DFT results

[PBE] Al2O3 in R3m, +2.4% uniaxial strain along [0001]: ⟨ε_⊥⟩ = -0.346 %
[PBE] ordered Ta0.125Nb0.875C in Fmm2, keeping the TaNb7N8 lattice: density of states within about 0.4 eV of the Fermi energy = 0.693 states/eV per atom
[PBE] ordered Ga0.5Al0.5N in P3m1, biaxially strained by +2% in the (0001) plane, cell otherwise fixed: electron effective mass m* = 0.24 m_e
[PBEsol] ordered PbS0.5Se0.5, sheet (remark: doubtful): CBM depth below vacuum = 3.1 eV
[PBE+D3(BJ)] HfSSe in P3m1, uniaxial [1-100] strain of -0.75%: ⟨ε_⊥⟩ = 0.131 %
[SCAN] BC8 Ge: theoretical bandgap = 0.0 eV
[LAK] SrSnNb2O6 in P4/mmm: density of states within about 0.2 eV of the Fermi energy = 0.344 states/eV per atom
[Tersoff (force field)] Ge5Si9 in R3m, (10-10) plane strained biaxially by -1%: E_strain = 2.440 meV atom⁻¹, average in-plane normal stress (+ tensile, − compressive) = -1.905 GPa